Calculated properties

[transition-state theory on ωB97M-V//r²SCAN+rVV10] methylated a-SiO2 representing SiOCH, with surface densities of 2.8 nm⁻² for Si-CH3 and 1.4 nm⁻² for OH, reaction O-H* + Ru(C6H6)(chd) → O-Ru(chd)(C6H6·H)* (Ru(C6H6)(chd) = (benzene)(1,3-cyclohexadiene)ruthenium), surface cell area 1.45 nm², p = 10 Pa (remark: r2SCAN+rVV10 missed its lab check on sticking probabilities; a higher saddle may lie on the way; a lower path may exist; one patch of a glass that a learned potential made; the slab may have a lower form; with estimated vibrations): log10 of the rate constant of the reaction from the adsorbed state in s⁻¹ (250 °C) = -6.9